Calculated properties

α-arsenic telluride [C2/m], Si incorporated on the As sublattice, 4i site, CN = 6 (Te), d_avg = 2.87 Å, each μ equal to that of the pure element by rev-vdW-DF2 with HSE06 band edges (remark: not checked against measurements) -> formation energy (E_F = E_g/2) 0.38 eV, most stable charge state with the Fermi level at midgap 1 e
ZnInGaO₄ (indium gallium zinc oxide) [R3m], Er incorporated on the Ga sublattice, using elemental reference phases for the atomic chemical potentials by rev-vdW-DF2 with HSE06 band edges (remark: the guest's 4f shell is frozen; not checked against measurements) -> formation energy (E_F = E_g/2) -2.86 eV, most stable charge state with the Fermi level at midgap 0.00 e
HfZrO4 [P21], C on Hf's site, an ordered alloy, with the pure elements as reservoirs by r²SCAN with HSE06 band edges (remark: not checked against measurements) -> formation energy (E_F = E_g/2) 9.35 eV, most stable charge state with the Fermi level at midgap 0.00 e
In4AsP3 [P-43m], interstitial C, an ordered alloy, with the pure elements as reservoirs by HSE06 (remark: a lower state may be missing; not checked against measurements) -> formation energy (E_F = E_g/2) 4.55 eV, most stable charge state with the Fermi level at midgap 0.00 e, formation energy at the VBM for charge state +2 3.74 eV, formation energy at the VBM for charge state +1 4.00 eV, formation energy at the VBM for charge state 0 4.55 eV
ferroelectric orthorhombic hafnium oxide, Cu incorporated on the Hf sublattice, using elemental reference phases for the atomic chemical potentials by rev-vdW-DF2 with HSE06 band edges (remark: not checked against measurements) -> formation energy (E_F = E_g/2) 8.80 eV, most stable charge state with the Fermi level at midgap -2 e
2H-WSe2 [P63/mmc], Sr on W's site, with the pure elements as reservoirs by r²SCAN+rVV10 with HSE06 band edges (remark: not converged with the cell's size; not checked against measurements) -> formation energy (E_F = E_g/2) 2.24 eV, most stable charge state with the Fermi level at midgap -1 e
rutile TiO2 [P42/mnm], Au on Ti's site, with the pure elements as reservoirs by r²SCAN with HSE06 band edges (remark: not checked against measurements) -> formation energy (E_F = E_g/2) 10.98 eV, most stable charge state with the Fermi level at midgap -1 e
α-antimony telluride, Zr incorporated on the Sb sublattice, using elemental reference phases for the atomic chemical potentials by rev-vdW-DF2 with HSE06 band edges (remark: an unsure finite-size correction; not checked against measurements) -> formation energy (E_F = E_g/2) -1.76 eV, most stable charge state with the Fermi level at midgap 1 e
3C-silicon carbide [F4̄3m], Hf incorporated on the C sublattice, using elemental reference phases for the atomic chemical potentials by r²SCAN with HSE06 band edges (remark: not converged with the cell's size; not checked against measurements) -> formation energy (E_F = E_g/2) 8.15 eV, most stable charge state with the Fermi level at midgap 2 e
ZrO₂ (zirconia) [Pca2₁], Rh incorporated on the Zr sublattice, using elemental reference phases for the atomic chemical potentials by r²SCAN with HSE06 band edges (remark: not checked against measurements) -> formation energy (E_F = E_g/2) 9.32 eV, most stable charge state with the Fermi level at midgap -1 e
wurtzite zinc oxide, K incorporated on the Zn sublattice, using elemental reference phases for the atomic chemical potentials by r²SCAN with HSE06 band edges (remark: not converged with the cell's size; not checked against measurements) -> formation energy (E_F = E_g/2) 2.51 eV, most stable charge state with the Fermi level at midgap -1 e
ScAl7N8 [Cm], Fe on Sc's site, an ordered alloy, with the pure elements as reservoirs by HSE06 (remark: a hybrid suits this metal reservoir poorly; not checked against measurements) -> formation energy (E_F = E_g/2) 2.87 eV, most stable charge state with the Fermi level at midgap 0.00 e, formation energy at the VBM for charge state +2 2.06 eV, formation energy at the VBM for charge state +1 2.19 eV, formation energy at the VBM for charge state 0 2.87 eV, formation energy at the VBM for charge state -1 6.44 eV
hexagonal lanthanum oxide, F incorporated on the O sublattice, 1a site coordinated by 6 La and 6 O, average neighbour distance 2.94 Å, with elemental reservoirs by r²SCAN with HSE06 band edges (remark: a lower state may be missing; not checked against measurements) -> formation energy (E_F = E_g/2) -1.52 eV, most stable charge state with the Fermi level at midgap 1 e
cubic strontium titanate, Sb incorporated on the Ti sublattice, using elemental reference phases for the atomic chemical potentials by rev-vdW-DF2 with HSE06 band edges (remark: not checked against measurements) -> formation energy (E_F = E_g/2) 5.09 eV, most stable charge state with the Fermi level at midgap 1 e
wurtzite gallium nitride [P6₃mc], Y incorporated on the Ga sublattice, using elemental reference phases for the atomic chemical potentials by HSE06 (remark: a hybrid suits this metal reservoir poorly; not checked against measurements) -> formation energy (E_F = E_g/2) -0.88 eV, most stable charge state with the Fermi level at midgap 0.00 e, formation energy at the VBM for charge state 0 -0.88 eV
alpha-Al2O3 [R-3c], Co on Al's site, with the pure elements as reservoirs by rev-vdW-DF2 with HSE06 band edges (remark: not checked against measurements) -> formation energy (E_F = E_g/2) 5.32 eV, most stable charge state with the Fermi level at midgap 0.00 e